First-principles data

crystal  space group  system  functional  remark  result
chalcopyrite CuBSe$_{2}$  -  ε_[001] = -1.5%, uniaxial  CAM-B3LYP  -  computed minimum direct band gap 5.195 eV
MgAg2SiSe4  Pmn21  -  PBEsol  doubtful  ε(0) 9.6